Relaxed structures from a DFT study of CHCCCHCHCC adsorbed on Rh(100)

They can include metastable forms and reference structures, such as a clean host or a free molecule. Learned potentials proposed many of the starting structures, and made any amorphous part.

A slab (C7H3Rh80), relaxed in rev-vdW-DF2 with the first 48 atoms held:
90
Lattice="10.7803 0 0 0 10.7803 0 0 0 25" pbc="T T F"
Rh 0 0 6
Rh 2.695 0 6
Rh 5.39 0 6
Rh 8.085 0 6
Rh 0 2.695 6
Rh 2.695 2.695 6
Rh 5.39 2.695 6
Rh 8.085 2.695 6
Rh 0 5.39 6
Rh 2.695 5.39 6
Rh 5.39 5.39 6
Rh 8.085 5.39 6
Rh 0 8.085 6
Rh 2.695 8.085 6
Rh 5.39 8.085 6
Rh 8.085 8.085 6
Rh 1.347 1.347 7.906
Rh 4.043 1.347 7.906
Rh 6.738 1.347 7.906
Rh 9.433 1.347 7.906
Rh 1.347 4.043 7.906
Rh 4.043 4.043 7.906
Rh 6.738 4.043 7.906
Rh 9.433 4.043 7.906
Rh 1.347 6.738 7.906
Rh 4.043 6.738 7.906
Rh 6.738 6.738 7.906
Rh 9.433 6.738 7.906
Rh 1.347 9.433 7.906
Rh 4.043 9.433 7.906
Rh 6.738 9.433 7.906
Rh 9.433 9.433 7.906
Rh 0 0 9.811
Rh 2.695 0 9.811
Rh 5.39 0 9.811
Rh 8.085 0 9.811
Rh 0 2.695 9.811
Rh 2.695 2.695 9.811
Rh 5.39 2.695 9.811
Rh 8.085 2.695 9.811
Rh 0 5.39 9.811
Rh 2.695 5.39 9.811
Rh 5.39 5.39 9.811
Rh 8.085 5.39 9.811
Rh 0 8.085 9.811
Rh 2.695 8.085 9.811
Rh 5.39 8.085 9.811
Rh 8.085 8.085 9.811
Rh 6.737 1.35 11.738
Rh 9.417 1.335 11.748
Rh 1.355 1.358 11.724
Rh 4.051 1.351 11.722
Rh 1.346 4.043 11.732
Rh 4.045 4.043 11.73
Rh 6.739 4.043 11.732
Rh 9.429 4.043 11.741
Rh 1.354 6.728 11.724
Rh 4.051 6.735 11.722
Rh 6.737 6.736 11.738
Rh 9.417 6.752 11.749
Rh 1.348 9.433 11.698
Rh 4.037 9.433 11.714
Rh 6.733 9.433 11.727
Rh 9.429 9.433 11.717
Rh 10.778 2.697 13.549
Rh 10.778 5.389 13.549
Rh 2.696 0.015 13.618
Rh 5.349 0.04 13.62
Rh 10.77 0.019 13.609
Rh 2.701 2.699 13.55
Rh 5.383 2.699 13.551
Rh 8.082 2.694 13.558
Rh 2.701 5.386 13.55
Rh 5.383 5.386 13.551
Rh 8.082 5.392 13.559
Rh 5.349 8.045 13.62
Rh 2.696 8.069 13.619
Rh 10.77 8.068 13.612
Rh 8.106 0.008 13.684
Rh 8.106 8.079 13.687
C 1.634 9.432 14.617
C 6.932 9.431 14.992
C 5.557 9.432 15.111
C 0.373 9.434 15.163
C 8.261 9.436 15.285
H 4.978 9.431 16.04
C 10.454 9.448 16.4
C 9.086 9.449 16.45
H 0.254 9.458 17.328
H 8.583 9.461 17.422

A slab (C7H3Rh80), relaxed in rev-vdW-DF2 with the first 48 atoms held:
90
Lattice="10.7803 0 0 0 10.7803 0 0 0 25" pbc="T T F"
Rh 0 0 6
Rh 2.695 0 6
Rh 5.39 0 6
Rh 8.085 0 6
Rh 0 2.695 6
Rh 2.695 2.695 6
Rh 5.39 2.695 6
Rh 8.085 2.695 6
Rh 0 5.39 6
Rh 2.695 5.39 6
Rh 5.39 5.39 6
Rh 8.085 5.39 6
Rh 0 8.085 6
Rh 2.695 8.085 6
Rh 5.39 8.085 6
Rh 8.085 8.085 6
Rh 1.347 1.347 7.906
Rh 4.043 1.347 7.906
Rh 6.738 1.347 7.906
Rh 9.433 1.347 7.906
Rh 1.347 4.043 7.906
Rh 4.043 4.043 7.906
Rh 6.738 4.043 7.906
Rh 9.433 4.043 7.906
Rh 1.347 6.738 7.906
Rh 4.043 6.738 7.906
Rh 6.738 6.738 7.906
Rh 9.433 6.738 7.906
Rh 1.347 9.433 7.906
Rh 4.043 9.433 7.906
Rh 6.738 9.433 7.906
Rh 9.433 9.433 7.906
Rh 0 0 9.811
Rh 2.695 0 9.811
Rh 5.39 0 9.811
Rh 8.085 0 9.811
Rh 0 2.695 9.811
Rh 2.695 2.695 9.811
Rh 5.39 2.695 9.811
Rh 8.085 2.695 9.811
Rh 0 5.39 9.811
Rh 2.695 5.39 9.811
Rh 5.39 5.39 9.811
Rh 8.085 5.39 9.811
Rh 0 8.085 9.811
Rh 2.695 8.085 9.811
Rh 5.39 8.085 9.811
Rh 8.085 8.085 9.811
Rh 9.447 1.34 11.716
Rh 1.363 1.356 11.733
Rh 4.04 1.351 11.73
Rh 6.733 1.353 11.725
Rh 1.334 4.041 11.732
Rh 4.033 4.046 11.739
Rh 6.721 4.04 11.727
Rh 9.414 4.045 11.707
Rh 1.361 6.723 11.742
Rh 4.048 6.737 11.743
Rh 6.731 6.741 11.727
Rh 9.433 6.745 11.729
Rh 1.351 9.431 11.735
Rh 4.034 9.437 11.727
Rh 6.737 9.444 11.717
Rh 9.44 9.436 11.727
Rh 8.086 0.006 13.542
Rh 5.391 8.136 13.548
Rh 8.084 8.131 13.542
Rh 5.389 10.777 13.548
Rh 2.693 0.006 13.553
Rh 5.408 2.616 13.613
Rh 8.048 2.631 13.621
Rh 10.749 2.671 13.623
Rh 10.738 5.386 13.636
Rh 5.402 5.524 13.649
Rh 0.005 8.085 13.553
Rh 2.692 8.08 13.557
Rh 0.007 10.775 13.55
Rh 2.643 2.674 13.702
Rh 2.629 5.399 13.703
Rh 8.048 5.517 13.653
C 9.613 3.997 14.604
C 3.763 3.988 15.007
C 5.16 3.975 15.064
C 8.309 3.978 15.09
C 2.44 4.041 15.263
C 6.011 4.904 15.738
C 7.457 4.919 15.735
H 1.787 4.028 16.133
H 5.539 5.595 16.446
H 7.923 5.624 16.433

A slab (C7H3Rh80), relaxed in rev-vdW-DF2 with the first 48 atoms held:
90
Lattice="10.7803 0 0 0 10.7803 0 0 0 25" pbc="T T F"
Rh 0 0 6
Rh 2.695 0 6
Rh 5.39 0 6
Rh 8.085 0 6
Rh 0 2.695 6
Rh 2.695 2.695 6
Rh 5.39 2.695 6
Rh 8.085 2.695 6
Rh 0 5.39 6
Rh 2.695 5.39 6
Rh 5.39 5.39 6
Rh 8.085 5.39 6
Rh 0 8.085 6
Rh 2.695 8.085 6
Rh 5.39 8.085 6
Rh 8.085 8.085 6
Rh 1.347 1.347 7.906
Rh 4.043 1.347 7.906
Rh 6.738 1.347 7.906
Rh 9.433 1.347 7.906
Rh 1.347 4.043 7.906
Rh 4.043 4.043 7.906
Rh 6.738 4.043 7.906
Rh 9.433 4.043 7.906
Rh 1.347 6.738 7.906
Rh 4.043 6.738 7.906
Rh 6.738 6.738 7.906
Rh 9.433 6.738 7.906
Rh 1.347 9.433 7.906
Rh 4.043 9.433 7.906
Rh 6.738 9.433 7.906
Rh 9.433 9.433 7.906
Rh 0 0 9.811
Rh 2.695 0 9.811
Rh 5.39 0 9.811
Rh 8.085 0 9.811
Rh 0 2.695 9.811
Rh 2.695 2.695 9.811
Rh 5.39 2.695 9.811
Rh 8.085 2.695 9.811
Rh 0 5.39 9.811
Rh 2.695 5.39 9.811
Rh 5.39 5.39 9.811
Rh 8.085 5.39 9.811
Rh 0 8.085 9.811
Rh 2.695 8.085 9.811
Rh 5.39 8.085 9.811
Rh 8.085 8.085 9.811
Rh 4.041 1.323 11.733
Rh 1.347 1.352 11.715
Rh 6.728 1.363 11.74
Rh 9.425 1.359 11.733
Rh 1.346 4.04 11.736
Rh 4.039 4.032 11.74
Rh 6.732 4.046 11.747
Rh 9.428 4.04 11.733
Rh 1.344 6.731 11.727
Rh 4.029 6.731 11.73
Rh 6.736 6.733 11.707
Rh 9.439 6.736 11.726
Rh 1.345 9.431 11.719
Rh 4.046 9.413 11.726
Rh 6.752 9.442 11.718
Rh 9.44 9.444 11.706
Rh 8.095 0.011 13.546
Rh 10.776 0 13.544
Rh 10.774 2.691 13.549
Rh 0 5.388 13.547
Rh 0.006 8.096 13.545
Rh 2.678 8.085 13.543
Rh 2.68 10.73 13.538
Rh 5.396 10.736 13.536
Rh 8.076 2.701 13.559
Rh 2.648 5.393 13.631
Rh 8.091 5.41 13.643
Rh 5.373 8.104 13.625
Rh 8.133 8.13 13.633
Rh 2.648 2.609 13.688
Rh 5.384 2.627 13.697
Rh 5.372 5.38 13.729
C 7.037 6.83 14.626
C 3.949 3.524 15.043
C 4.023 2.185 15.218
C 3.969 4.915 15.167
C 5.789 6.784 15.197
H 4.03 1.479 16.045
C 4.047 5.717 16.378
C 5.003 6.688 16.392
H 3.394 5.509 17.229
H 5.189 7.349 17.242

A slab (C7H3Rh80), relaxed in rev-vdW-DF2 with the first 48 atoms held:
90
Lattice="10.7803 0 0 0 10.7803 0 0 0 25" pbc="T T F"
Rh 0 0 6
Rh 2.695 0 6
Rh 5.39 0 6
Rh 8.085 0 6
Rh 0 2.695 6
Rh 2.695 2.695 6
Rh 5.39 2.695 6
Rh 8.085 2.695 6
Rh 0 5.39 6
Rh 2.695 5.39 6
Rh 5.39 5.39 6
Rh 8.085 5.39 6
Rh 0 8.085 6
Rh 2.695 8.085 6
Rh 5.39 8.085 6
Rh 8.085 8.085 6
Rh 1.347 1.347 7.906
Rh 4.043 1.347 7.906
Rh 6.738 1.347 7.906
Rh 9.433 1.347 7.906
Rh 1.347 4.043 7.906
Rh 4.043 4.043 7.906
Rh 6.738 4.043 7.906
Rh 9.433 4.043 7.906
Rh 1.347 6.738 7.906
Rh 4.043 6.738 7.906
Rh 6.738 6.738 7.906
Rh 9.433 6.738 7.906
Rh 1.347 9.433 7.906
Rh 4.043 9.433 7.906
Rh 6.738 9.433 7.906
Rh 9.433 9.433 7.906
Rh 0 0 9.811
Rh 2.695 0 9.811
Rh 5.39 0 9.811
Rh 8.085 0 9.811
Rh 0 2.695 9.811
Rh 2.695 2.695 9.811
Rh 5.39 2.695 9.811
Rh 8.085 2.695 9.811
Rh 0 5.39 9.811
Rh 2.695 5.39 9.811
Rh 5.39 5.39 9.811
Rh 8.085 5.39 9.811
Rh 0 8.085 9.811
Rh 2.695 8.085 9.811
Rh 5.39 8.085 9.811
Rh 8.085 8.085 9.811
Rh 1.352 1.344 11.741
Rh 6.738 1.346 11.735
Rh 9.438 1.329 11.737
Rh 4.053 1.352 11.742
Rh 1.343 4.048 11.742
Rh 4.036 4.041 11.734
Rh 6.722 4.046 11.72
Rh 9.442 4.021 11.699
Rh 1.346 6.741 11.732
Rh 4.035 6.737 11.733
Rh 9.439 6.738 11.696
Rh 6.722 6.763 11.718
Rh 1.346 9.436 11.735
Rh 4.032 9.428 11.721
Rh 6.734 9.444 11.729
Rh 9.431 9.434 11.738
Rh 0.021 2.673 13.543
Rh 5.377 5.404 13.542
Rh 8.062 5.384 13.532
Rh 5.376 8.088 13.547
Rh 2.708 2.697 13.558
Rh 8.162 2.757 13.618
Rh 2.692 5.39 13.554
Rh 0 8.078 13.649
Rh 2.697 8.089 13.554
Rh 8.091 8.083 13.63
Rh -0.001 10.767 13.558
Rh 2.705 10.772 13.554
Rh 5.397 10.765 13.643
Rh 5.404 2.697 13.678
Rh 10.768 5.34 13.682
Rh 8.056 10.775 13.652
C 9.458 6.865 14.588
C 6.685 0.619 15.1
C 6.816 2.037 15.08
C 9.174 5.665 15.213
C 7.616 3.084 15.491
H 6.667 0.067 16.053
C 8.913 4.992 16.424
C 8.114 3.852 16.544
H 9.307 5.441 17.342
H 7.863 3.521 17.559
